Computed values

With PBEsol, we obtain for perovskite CsCdF3 (uniaxial [110] strain of +1%) a ρ of 5.598 g/cm³, an average nearest-neighbor distance of 2.418 angstrom, a distance from cesium to the closest atom in its first coordination shell of 3.146 angstrom, a maximum distance from Cs to its first-shell neighbors of 3.193 angstrom and an average strain perpendicular to the loading direction of -0.330 %. In experiments on unstrained CsCdF3 (perovskite (cubic), Pm-3m), the density is 5.639 g/cm³ (298 K, X-ray). Calculations on Fe7Pt4Ni3 (Pm) with PBEsol yield a ρ of 12.95 g/cm³, an average nearest-neighbor distance of 2.515 angstrom, an a of 5.805 angstrom, a unit-cell parameter b of 3.666 angstrom, a c-axis lattice parameter of 8.201 angstrom and a β (conventional cell) of 98.25 °. With r2SCAN, we obtain for CsCl-type SnSb (Pm$\bar{3}$m, cubic) a ρ of 7.410 g/cm³, an average nearest-neighbor distance of 3.271 angstrom, an a of 3.777 angstrom and a ⟨d⟩ from the Sn site to its 8 NNs of 3.271 angstrom. Experiment gives SnSb (phase not stated) a density of 6.94 g/cm³. With PBEsol, we obtain for Hf3Mn3YGe6 (P6mm) a ρ of 9.191 g/cm³, an average nearest-neighbor distance of 2.569 angstrom, an a of 5.522 angstrom, a c-axis lattice parameter of 8.382 angstrom and a ⟨d⟩ from the Hf site to its 10 NNs of 2.801 angstrom. Calculations on HgBa$_{2}$MnO$_{4}$ (P4/mmm, tetragonal) with PBEsol yield a ρ of 6.843 g/cm³, an average nearest-neighbor distance of 2.244 angstrom, an a of 3.869 angstrom and a ⟨d⟩ from the Mn site to its 4 NNs of 1.920 angstrom. Calculations on CuCrO$_{2}$ (C2/m, monoclinic) with PBE yield a ρ of 5.531 g/cm³, an average nearest-neighbor distance of 1.898 angstrom, an a of 5.086 angstrom, a unit-cell parameter b of 3.010 angstrom, a c-axis lattice parameter of 6.012 angstrom and a β (conventional cell) of 105.8 °. Calculations on In$_{2}$AlSb$_{3}$ (I$\bar{4}$m2, tetragonal) with PBEsol yield a ρ of 5.257 g/cm³, an average nearest-neighbor distance of 2.751 angstrom, an a of 4.530 angstrom, a c-axis lattice parameter of 19.15 angstrom and a ⟨d⟩ from the In site to its 4 NNs of 2.809 angstrom. Calculations on SnO$_{2}$ (Fd$\bar{3}$m, cubic) with LDA yield a ρ of 2.950 g/cm³, an average nearest-neighbor distance of 1.903 angstrom, an a of 8.788 angstrom and a ⟨d⟩ from the Sn site to its 4 NNs of 1.903 angstrom. Measurements on SnO2 (phase not stated) find a density of 6950 kg/m³, or 6.95 g/cm³ (tetragonal). With PBEsol, we obtain for rocksalt HfC a ρ of 12.96 g/cm³, an a of 4.605 angstrom and a ⟨d⟩ from the Hf site to its 6 NNs of 2.303 angstrom. When it is measured, the density is 12.6 g/cm³ (NaCl type) and a = 4.648 Å (B1). With PBEsol, we obtain for WHfS$_{4}$ (Cmmm, orthorhombic) a ρ of 6.801 g/cm³, an average nearest-neighbor distance of 2.400 angstrom, an a of 8.395 angstrom, a unit-cell parameter b of 8.499 angstrom, a c-axis lattice parameter of 3.357 angstrom and a ⟨d⟩ from the W site to its 6 NNs of 2.388 angstrom. With rVV10, we obtain for BAl$_{5}$N$_{5}$As (P3m1, trigonal) a ρ of 3.347 g/cm³, an average nearest-neighbor distance of 1.882 angstrom, an a of 3.014 angstrom, a c-axis lattice parameter of 18.33 angstrom and a ⟨d⟩ from the B site to its 3 NNs of 1.809 angstrom. Calculations on Mn$_{2}$CoPt (P4/mmm, tetragonal) with r2SCAN yield a ρ of 11.33 g/cm³, an average nearest-neighbor distance of 2.549 angstrom, an a of 2.955 angstrom, a c-axis lattice parameter of 6.109 angstrom and a ⟨d⟩ from the Pt site to its 8 NNs of 2.673 angstrom.